Crystal  System  Method  Remark  Result
polar orthorhombic (Pca21) ZrO$_2$ with Al on 6.25% of the cation sites and compensating vacancies on 1.56% of the O sites  (111) film, in-plane biaxial strain 0%, a single quasi-random Zr$_{30}$Al$_2$O$_{63}$ configuration  r²SCAN  not checked against measurements  mean static permittivity (at fixed strain) 29.5; static permittivity normal to the film (at fixed strain) 30.6; mean optical permittivity 4.91; static permittivity along the long axis a (at fixed strain) 21.2; static permittivity along b (at fixed strain) 29.4; static permittivity along the polar axis c (at fixed strain) 37.9
*MoO$_2$Br$_2$ → *MoOBr$_2$ + *O on Mo(110) predosed with oxygen to 10.7 atoms nm⁻²  1.12 nm² of surface per periodic cell  harmonic transition-state theory on r2SCAN+rVV10//rev-vdW-DF2  the same calculation in rev-vdW-DF2 missed its lab check on clean surfaces' barriers; the layer rearranges into a higher form than its reference, and a lower one may exist; it may split as it lands; the layer has a lower arrangement that the search missed; the saddle has no imaginary mode on a rigid slab; an earlier saddle may be higher; may be too fast, as any rise to the separated fragments isn't counted  log10 of the forward rate constant in s⁻¹ (200 °C) 4.9; log10 of the forward rate constant in s⁻¹ (300 °C) 6.2; log10 of the forward rate constant in s⁻¹ (400 °C) 7.1
amorphous SiO$_2$ with a surface OH density of 4.1 nm⁻²  band of the bend of OH bonded to Si (one mode per cell) at the reacting site after the step O-H* + SiMe3Cl → O-SiMe2Cl* + CH4, cell covering 1.5 square nanometres  r2SCAN+rVV10  not checked against measurements; one small patch, and a learned potential made the glass; the product may have lower forms  infrared intensity (per cell, field normal to the surface) 11 km/mol
wurtzite-type AlN with boron substituted on 8.33% of the cation sites  (0001) film, ε$_{xx}$ = ε$_{yy}$ = +1%, single SQS cell (Al$_{44}$B$_4$N$_{48}$), single ferroelectric domain  r²SCAN  the same calculation in r2SCAN+rVV10 missed its lab check  piezoelectric constant d33,f of a clamped film (along its normal) 4.28 pm/V